Calculated properties

| Compound | Case | Theory | Bader partial charge on the zirconium atom [e] | Total ligand charge by Bader partitioning [e] | Distance the Zr atom is displaced outwards [Å] | Shortest bond length between the Zr atom and the surface [Å] | Number of unbroken bonds between the Zr atom and the surface |
|---|---|---|---|---|---|---|---|
| β-ZrF4(100) plus one ZrF4 formula unit | added Zr atom (originally bonded to 6 F) carrying 4 I (the surface has 4 F fewer), 1.54 nm² cell | r2SCAN+rVV10 | 2.29 | -1.95 | 0.67 | 2.27 | 1 |